Within HSE06 hybrid DFT, the H-decorated •Ge≡Ge_3 center in the near-interface region of a SiO2/Ge(001) stack (0.7 Å deep in Ge, measured from interface 1) (remark: one site in one model; shallow levels aren't counted; a lower structure may be missing) is found to have a charge state of lowest formation energy over the whole Ge band gap of 0.00 e.
Within HISS, a threefold-coordinated Ge site (two Ge neighbors, one O neighbor) with H added to its dangling bond near the HfO2/Ge(001) boundary (interface 2 (lower Ge(001) face in contact with HfO2), 0.3 Å into the Ge) (remark: one site in one model; shallow levels aren't counted; a lower structure may be missing) is found to have a charge state of lowest formation energy over the whole Ge band gap of 0.00 e.
Within TASK, H interstitial close to the Ge(001)/GeO2 interface (host a-GeO2, depth from interface 1: 2.4 Å, bonded neighbors: 1 O at q = +1, 1 O at q = -1) (remark: one site in one model; shallow levels aren't counted; the H stays a proton, with its electrons on the stack's own atoms) is found to have a charge state of lowest formation energy over the whole Ge band gap of -1 e.
Within r2SCAN meta-GGA, a Ge dangling bond (backed by two Ge and one O) with P in place of the Ge near the interface of Al2O3 on Ge(001) (interface 2 (lower Ge(001) face in contact with Al2O3), 0.2 Å into the Ge) (remark: one site in one model; shallow levels aren't counted) is found to have a charge state of lowest formation energy over the whole Ge band gap of 0.00 e.